SevenNet-0 (machine-learned potential) gives Mg2SnSiO6 [R3] an isotropic shear modulus μ (Hill approximation) of 78.86 GPa, an E_Hill of 202.8 GPa, a C11 of 319.6 GPa, a C12 of 136.8 GPa, a C13 of 76.01 GPa and a C33 of 237.6 GPa.